Computed values

initially bare InP(110), after adsorbing 2.0 O per nm², 1.47 nm² cell by r2SCAN+rVV10 (remark: a rebuilt layer, which a real surface needn't reach; this method missed its lab check on level shifts) -> surface-modification-induced change in vacuum level relative to the electrostatic potential at the slab center 0.01 eV